First-principles data

DFT (r2SCAN) run on monoclinic La2RhAuSn2 (space group P21/m, #11) finished: K0 = 83 GPa
DFT (r2SCAN) run on orthorhombic In2SiTe5 (space group Imm2, #44) finished: K0 = 21 GPa
DFT (r2SCAN) run on rhombohedral Li2Hf2As3 (space group R-3m, #166) finished: K0 = 78 GPa
DFT-PBE run on tetragonal CaPt3B (space group P4mm, #99) finished: K0 = 157 GPa
DFT-PBE run on BaMg2Au2 (space group I4/mmm) finished: K0 = 44 GPa
r2SCAN+U run on monoclinic WMoO6 (space group Pc, #7) finished: K0 = 44 GPa
r2SCAN+rVV10 run on rhombohedral silicon monofluoride (space group R-3m, #166) finished: K0 = 25 GPa
DFT (r2SCAN) run on Rh4Pt4Sb (space group I4/mmm) finished: K0 = 253 GPa
r2SCAN+rVV10 run on tetragonal MnBe5P4 (space group I-4, #82) finished: K0 = 86 GPa
DFT (r2SCAN) run on tetragonal Ni4BeAl (space group P4/mmm, #123) finished: K0 = 200 GPa
DFT (r2SCAN) run on orthorhombic YPdIn2 (space group Cmcm, #63) finished: K0 = 90 GPa
DFT (r2SCAN) run on tetragonal Y2Ni2Sn (space group P4/mbm, #127), spin-unpolarized finished: K0 = 92 GPa
DFT (r2SCAN) run on tetragonal BaRu2Ge2 (space group I4/mmm, #139) finished: K0 = 65 GPa
DFT (r2SCAN) run on Cr2TiO5 (space group C2/c) finished: K0 = 205 GPa
r2SCAN+rVV10 run on orthorhombic cesium europium trichloride (space group Pnma, #62) finished: K0 = 25 GPa
r2SCAN+rVV10 run on monoclinic LiGa2BrCl6 (space group Cc, #9) finished: K0 = 12 GPa